Simulation summary

r2SCAN ΔSCF on r2SCAN+rVV10 geometries run on bare, unpassivated (1̄11) surface of the monoclinic polymorph of ZrO₂, Si atom (bonded to 3 H and N, and to O of the surface) of intact adsorbed SiH3(NiPr2), at a coverage of 0.75/nm² (remark: not checked against measurements) finished: Si 2p3/2 CLS (reference: Si bonded to 3 H and N in SiH₃(NiPr₂) gas) = -0.54 eV, silicon 2p3/2 initial-state core-level shift relative to Si bonded to 3 H and N in gaseous SiH₃(NiPr₂) = 1.01 eV, final-state (screening) contribution to the Si 2p3/2 core-level shift relative to Si bonded to 3 H and N in gaseous SiH₃(NiPr₂) = -1.55 eV
PBEsol ΔSCF on r2SCAN+rVV10 geometries run on hydroxylated hexagonal La2O3(0001), with 10.0 OH per nm², Si atom (in Cl2HSi; bonded to H and 2 Cl, and to O of the surface) of reacted SiHCl3 (split into Cl2HSi (on O) and Cl (on La)), coverage 0.83 per nm² (remark: not checked against measurements; one of several forms of this termination; the surface is metastable, as it has a lower form; other products may be lower; a little less sure, as it converged slowly) finished: shift in silicon 2p3/2 binding energy from that of silicon bonded to H and 3 Cl in SiHCl₃ vapour = -3.16 eV
r2SCAN ΔSCF on r2SCAN+rVV10 geometries run on Ir(111), with a quarter layer of O in fcc hollows (2×2), Si atom (in C4H11NSi; bonded to H and N, and to O and Ir of the surface) of reacted SiH3(NEt2) (split into C4H11NSi (on Ir and O), OH (with O from the slab, with no bond to the surface) and H (on Ir)), coverage 0.98 per nm² (remark: not checked against measurements; other products may be lower) finished: core-level Si 2p3/2 binding-energy shift (relative to Si bonded to 3 H and N in gaseous SiH3(NEt2), after adding the adsorbate-free surface's work function) = -0.68 eV, initial-state part of the Si 2p3/2 shift (relative to Si bonded to 3 H and N in gaseous SiH3(NEt2), after adding the adsorbate-free surface's work function) = 1.97 eV, final-state (screening) part of the Si 2p3/2 shift (relative to Si bonded to 3 H and N in gaseous SiH3(NEt2), after adding the adsorbate-free surface's work function) = -2.65 eV
PBEsol ΔSCF on r2SCAN+rVV10 geometries run on bare (010) β-Ga₂O₃, Si atom (in H5Si2; bonded to 2 H and Si, and to O of the surface) of reacted Si2H6 (split into H5Si2 (on O) and H (on Ga)), at a coverage of 0.73/nm² (remark: not checked against measurements; the surface is metastable, as it has a lower form; other products may be lower) finished: ΔEB(Si 2p3/2) relative to Si coordinated by 3 H and one Si in Si₂H₆ gas = 0.43 eV
r2SCAN ΔSCF on r2SCAN+rVV10 geometries run on α-cristobalite SiO2(101) with 4.9 single silanols per nm², Si atom (in C6H18BiClSbSi2; bonded to 3 C and Sb; one of 2 alike) of the adsorbed product of the step O-BiCl2* + Sb(SiMe3)3 → O-BiCl(Sb(SiMe3)2)* + SiMe3Cl (earlier: BiCl3 binds at O-H and loses Cl as HCl), coverage 0.61 per nm² (remark: not checked against measurements; the product may have lower forms; less sure, as electrons probably drifted into a level that the hole pulls down) finished: core-level Si 2p3/2 binding-energy shift (relative to Si bonded to 3 C and Sb in gaseous Sb(SiMe3)3) = 0.03 eV, final-state (screening) part of the Si 2p3/2 shift (relative to Si bonded to 3 C and Sb in gaseous Sb(SiMe3)3) = -0.54 eV
r2SCAN ΔSCF on r2SCAN+rVV10 geometries run on bare monoclinic HfO2(-111), Si atom (in Cl3Si; bonded to 3 Cl, and to O of the surface) of the adsorbed product of the step SiCl4 → SiCl3* + Cl*, coverage 0.76 per nm² (remark: not checked against measurements; the product may have lower forms) finished: Si 2p3/2 CLS relative to Si coordinated to 4 Cl in an isolated SiCl₄ molecule = -1.38 eV, Si 2p3/2 binding-energy shift excluding final-state relaxation, relative to Si coordinated to 4 Cl in gaseous SiCl₄ = -0.36 eV, screening term in ΔEB(Si 2p3/2) relative to Si bound to 4 Cl in SiCl₄(g) = -1.02 eV
HSE06 ΔSCF on r2SCAN+rVV10 geometries run on bare Si₀.₅Ge₀.₅(100) in the p(2×2) buckled-dimer reconstruction, Si atom (bonded to 3 C and N) of intact adsorbed SiMe3(NMe2), at a coverage of 0.82/nm² (remark: not checked against measurements; one random arrangement of the alloy) finished: binding-energy shift ΔEB of the Si 2p3/2 level from that of Si bound to N and 3 C in gaseous (CH3)3SiN(CH3)2 = 0.72 eV
RPBE ΔSCF on r2SCAN+rVV10 geometries run on pristine Ta(110), Si atom (in ClH2Si; bonded to 2 H and Cl, and to 3 Ta of the surface) of the adsorbed product of the step SiH2Cl2 → SiH2Cl* + Cl*, at a coverage of 0.81/nm² (remark: not checked against measurements; the product may have lower forms) finished: EB(Si 2p3/2) + Φ(adsorbate-free surface) − EB(Si 2p3/2, Si bonded to 2 H and 2 Cl in SiH₂Cl₂ gas) = -3.92 eV